Calculated properties

crystal; symmetry; system; theory; result; measured
MnFeCo₂; P4/mmm; dilute Zn solute; DFT-r2SCAN; "heat of solution of Zn 0.24 eV; heat of solution of Zn at saturation 0.32 eV; change of volume by one atom of Zn 4.1 Å³"; -
rock-salt ThN; Fm-3m; no spin; DFT-r2SCAN; "density 11.83 g/cm³; cohesive energy 7.09 eV/atom; states at Fermi level 0.51 per eV per atom"; ThN (Fm-3m): density 11.9 g/cm³, cohesive energy 7.39 eV per atom (heats of formation)
defect stannite HgIn₂Te₄; -; -; r2SCAN+rVV10; formation energy -0.38 eV/atom; -
Pt₅ZnAl₂; Cmmm; -; DFT-r2SCAN; net magnetic moment 0.00 μB/atom; -
cubic BaSnO₃; Pm-3m; -; TASK; calculated band gap 2.28 eV; band gap 3.0 eV (perovskite, approximate)
Pd₃Sn₂; Ibam; -; DFT-r2SCAN; "density 9.86 g/cm³; energy above competing phases 95 meV/atom; cohesive energy 4.19 eV/atom; states at Fermi level 0.41 per eV per atom"; Pd3Sn2 (stannopalladinite, P63/mmc): density 9.79 g/cm³ (X-ray density)
AgBiOTe (102); P4/nmm; -; DFT-r2SCAN; work function 4.02 eV; -
wurtzite HgTe; P63mc; (10-12) surface; r2SCAN+rVV10; surface energy 0.30 J/m2; -